DFT results

Calculations on one impact of a neutral 25 eV H atom on pristine tungsten (110) surface (θ = 0° from the surface normal, impact parameter b = 0.87 Å (W, top layer) and 0.84 Å (W, depth 2.1 Å), T_slab = 0 K, depth = 0 at the topmost host atom, negative above) with r²SCAN molecular dynamics (remark: one trajectory, not a mean; leaves out the loss to the electrons, which may be larger) yield a kinetic energy of the substrate at t = 0.1 fs of 0.00 eV, a kinetic energy of the substrate at t = 1 fs of 0.00 eV, a kinetic energy of the substrate at t = 1.9 fs of 0.00 eV, a kinetic energy of the substrate at t = 2.8 fs of 0.00 eV, a kinetic energy of the substrate at t = 3.8 fs of 0.05 eV and a kinetic energy of the substrate at t = 4.7 fs of 0.09 eV.